Simulation summary

compound	symmetry	method	remark	bulk over shear modulus	longitudinal sound speed [km/s]	transverse sound speed [km/s]	mean sound speed [km/s]	Debye temperature [K]	minimum lattice thermal conductivity [W/(m K)]
orthorhombic BaCuCmTe3	Cmcm, no. 63	r²SCAN+rVV10	-	2.14	3.00	1.61	1.80	169	0.35
Cs2CoO3	Cmce	r²SCAN+U	-	2.14	3.28	1.76	1.96	209	0.49
Ba3Te2	R-3m	r²SCAN+rVV10	metallic, and in good metals electrons carry most of the heat	2.14	2.77	1.48	1.66	134	0.23
La2Pt8B	Amm2	DFT-r2SCAN	metallic, and in good metals electrons carry most of the heat	2.92	4.09	1.98	2.23	253	0.65